hcp nickel, +0.8% uniaxial strain parallel to [1$\bar{1}$00] by MACE-MPA-0 (machine-learned potential) → strain energy E$_{s}$ 0.506 meV per atom, σ$_{uniaxial}$ (tensile > 0) 1.859 GPa
LiGaMo2O8 in P-1, -1.2% biaxial strain in the (010) plane by r²SCAN → strain energy E$_{s}$ 1.360 meV per atom, average of the two in-plane principal stresses (tension taken as positive) -1.264 GPa